Simulation summary

formula; space group; system; theory; remark; result
gaseous Ti(OiPr); -; name: isopropoxotitanium; ωB97M-V//ωB97X-D3(BJ); "not checked against measurements; a ground state's spin is unsure"; "vertical ionization energy 6.14 eV; adiabatic ionization energy 5.92 eV; vertical electron affinity 0.73 eV; adiabatic electron affinity 0.80 eV"
InGaZnO4; P2/m; indium–oxygen divacancy (VIn–VO), with its cations ordered, in its lowest form at each charge; DD-r2SCAN; "the supercell may bias an open shell's anisotropy; not checked against measurements"; "lowest principal value of the elastic dipole (positive if it expands the crystal) (charge 0) -2.3 eV; middle principal value of the elastic dipole (positive if it expands the crystal) (charge 0) 4.1 eV; highest principal value of the elastic dipole (positive if it expands the crystal) (charge 0) 8.9 eV"